Computed values

According to PBE, ordered Sn0.375Ge0.625 (space group R3) has a DOS within ~0.4 eV of EF of 0.396 states/eV per atom.